First-principles data

B4 magnesium selenide, biaxially strained by -4.5% in the (10-10) plane | PBEsol+D3(BJ)+SOC (remark: without LO-TO splitting) | highest optical phonon frequency at Γ: 317 cm^-1